{"compound": "AlGaO8Sb2", "space_group": "Cm, #8", "method": "HSE06", "ΔHf [eV atom⁻¹]": -1.83}
{"compound": "S9SeSn4Ti", "space_group": "Cm, #8", "system": "sheet, 1 layer", "method": "r2SCAN+D3(BJ)", "ΔHf [eV atom⁻¹]": -0.67}
{"compound": "GaTaO4 (gallium tantalum oxide)", "space_group": "Pnc2, #30", "method": "HSE06", "ΔHf [eV atom⁻¹]": -2.51}
{"compound": "Zr2MoW3O16 (zirconium molybdenum tungsten oxide)", "space_group": "P1, #1", "method": "r2SCAN", "ΔHf [eV atom⁻¹]": -2.66}
{"compound": "Cs2CuAuBr6 (cesium copper gold bromide)", "space_group": "I4/mmm, #139", "method": "r2SCAN", "ΔHf [eV atom⁻¹]": -1.20}
{"compound": "Rb2LiAs", "space_group": "Cmcm", "method": "PBEsol", "ΔHf [eV atom⁻¹]": -0.42}
{"compound": "Hf2Ti3Ge4 (hafnium titanium germanide)", "space_group": "P21/c, #14", "method": "r2SCAN+SOC", "remark": "doubtful: it includes the strain energy of another functional's geometry", "ΔHf [eV atom⁻¹]": -0.82}
{"compound": "Ag4SnSb (silver tin antimonide)", "space_group": "P4/mmm, #123", "method": "r2SCAN+D3(BJ)", "ΔHf [eV atom⁻¹]": 0.10}
{"compound": "Hf-Au-Ag compound HfAuAg", "space_group": "P4/nmm, #129", "method": "PET-OMAD-S (machine-learned potential)", "ΔHf [eV atom⁻¹]": -0.33}
{"compound": "Ta-Mo-Co-Pt compound TaMoCo5Pt", "space_group": "P1, #1", "method": "PBEsol", "ΔHf [eV atom⁻¹]": -0.24}
{"compound": "MoBiF6 (molybdenum bismuth fluoride)", "space_group": "R-3, #148", "method": "PBEsol", "ΔHf [eV atom⁻¹]": -2.26}
{"compound": "GeSc3Te2", "space_group": "Fddd, #70", "method": "vdW-DF2", "remark": "doubtful: it includes the strain energy of another functional's geometry", "ΔHf [eV atom⁻¹]": -1.01}